monoclinic GaPtS in P2₁, no. 4 by OFR2 (remark: doubtful: the gap is so narrow that the bands may be inverted) → electron effective mass 0.51 m_0
Fe2Ir4GaAl in P4/mmm by PBEsol+DMFT → largest screened d-shell local moment in the paramagnetic phase 2.888 Bohr magnetons, largest instantaneous d-shell magnetic moment 3.031 Bohr magnetons
Nb8AsP7 in Cmm2, neutral As-on-P antisite (site 4 of 4), 32-atom cell, from the pure elements by MACE-MPA-0 (machine-learned potential) → formation enthalpy 0.65 eV
monoclinic ordered ScPtGa₁.₅Al₀.₅ in Cm, no. 8 by GGA-PBEsol (remark: without LO-TO splitting) → ω_max(Γ) 344 cm⁻¹